Al$_{2}$Mn$_{3}$Si$_{3}$ [P-1]
functional: DFT-r2SCAN
ΔE$_{f}$: -0.24 eV atom⁻¹

I$_{6}$UV [C2/m]
functional: r²SCAN+U+rVV10
ΔE$_{f}$: -0.94 eV atom⁻¹

Br$_{3}$ClGd$_{2}$H$_{2}$ [P3m1]
functional: r²SCAN+rVV10
ΔE$_{f}$: -1.82 eV atom⁻¹

Ba3InBi3 [Cmce]
functional: r²SCAN+rVV10
ΔE$_{f}$: -0.99 eV atom⁻¹

RbCeNiS3 [Cmcm]
functional: r²SCAN+rVV10
ΔE$_{f}$: -1.56 eV atom⁻¹

C3H2K2O5 [P21/c]
functional: r²SCAN+rVV10
ΔE$_{f}$: -1.34 eV atom⁻¹

GaPd$_{4}$Pt$_{3}$ [C2/m]
functional: DFT-r2SCAN
ΔE$_{f}$: -0.21 eV atom⁻¹

Pm2UO6 [Immm]
functional: DFT-r2SCAN
ΔE$_{f}$: -3.66 eV atom⁻¹